compound & space group & case & functional & result \\
\hline
ScZr & P3m1 & Sc-site W (site 2 of 5), 20% W & r2SCAN & unit-cell parameter a 3.206 Å; unit-cell parameter c 25.26 Å; ⟨d$_{NN}$⟩ (dopant site, 12-fold coordination) 3.098 Å; ΔV$_{atom}$/V$_{atom}$ -4.642 % \\
MgZr$_2$O$_5$ & Cmcm & (0 0 1) facet, 5.2 Å film & PBEsol & γ$_{surf}$ 1.69 J/m^2 \\